DFT-r2SCAN gives the (110) surface of La4PdAg3 [P4/mmm] (13.2 Å film) an electron work function of 2.80 eV.
DFT-PBEsol gives cubic MgHfZn2 [Fm-3m, No. 225] a mean density of states in a window of roughly ±0.2 eV centred on E_F of 0.289 states/eV per atom, a mean Fermi velocity ⟨v_F⟩ of 5.909 10⁵ m/s, a Hill shear modulus of 52.64 GPa, a Hill Young's modulus E_H of 132.9 GPa, a stiffness matrix element C11 of 138.3 GPa and a stiffness matrix element C12 of 70.47 GPa.
DFT-HSE06 gives the (10-10) surface of PdSn [P63/mmc] (7.1 Å film) a computed energy gap of 0.00 eV. Experiment gives bulk PdSn (B31, Pnma) a band gap of 0 eV (a metal, no gap).
DFT (LDA) predicts that hexagonal Pd2Ag7 [P-62m, No. 189] (remark: doubtful: it includes the strain energy of another functional's geometry) has a ΔE_f of 0.04 eV/atom.
vdW-DF3-opt1 predicts that neutral interstitial Cu in tetragonal ordered CdS0.2Se0.8 [I-4, No. 82] (relative to the pure elements, supercell of 30 atoms) (remark: doubtful: it includes the strain energy of another functional's geometry) has a formation energy of 1.71 eV.
r2SCAN+SOC predicts that Li at the Ga position (site 2 of 2) in tetragonal Ag12Ga3Sn [P4/mmm, No. 123] (on 1 of 6 sublattice sites) (remark: doubtful: the k-mesh, or the interpolation on it, may be too coarse) has a mean density of states in a window of roughly ±0.4 eV centred on E_F of 0.323 states/eV per atom.
rev-vdW-DF2 predicts that a (100) surface slab of TiTaSi (approximately 11 Å thick, indexed in the ordered unit cell, with Hf on the outermost Ti sites) has an electron work function of 4.28 eV.
PBEsol+DMFT predicts that Hf3ZrTi2Ge3 [Amm2] has a maximum PM-phase persistent d-shell moment of 0.101 μB, a highest instantaneous on-site magnetic moment of the d electrons of 1.631 μB and a quasiparticle mass enhancement 1/Z of 1.078.
DFT-HSE06 predicts that the (311) fcc Pt surface (4.7 Å thin film) (remark: doubtful: it includes the strain energy of another functional's geometry) has a surface energy of 1.83 J m-2. In experiments on Pt (Fm-3m), the mean surface energy is 2.28 J/m² (solid at melting point).
DFT-HSE06 gives neutral interstitial N in cubic Ti3In [Fm-3m, No. 225] (32-atom simulation cell) (remark: doubtful) a net spin magnetization integrated over the cell of 20.78 μB.
DFT-HSE06 predicts that tetragonal La2Ag3CuSn4 [P-4m2, No. 115] has a mean density of states in a window of roughly ±0.4 eV centred on E_F of 0.314 states/eV per atom.
HISS gives cubic PuPt5 [F-43m, No. 216] (remark: not the ground state) a mean density of states in a window of roughly ±0.4 eV centred on E_F of 0.848 states/eV per atom, a spin polarization near E_F of 44.70 % and a maximum spin magnetic moment on a single atom of 4.679 μB.